Calculated properties

harmonic transition-state theory on optB88-vdW//rev-vdW-DF2 run on CH3CH2OH(ads) → CH3CH2O(ads) + H(ads) on Ru(0001) at a CO precoverage of 9.8 nm⁻², simulation cell of 1.02 nm² in the surface plane (remark: the same calculation in rev-vdW-DF2 missed its lab check on clean surfaces' barriers; the barrier may be too high, as the path starts above the reactants' lowest state; any barrier to entering the layer is left out) finished: log10 of the reaction probability per collision from the gas (300 °C, if the layer doesn't block it) = -2.8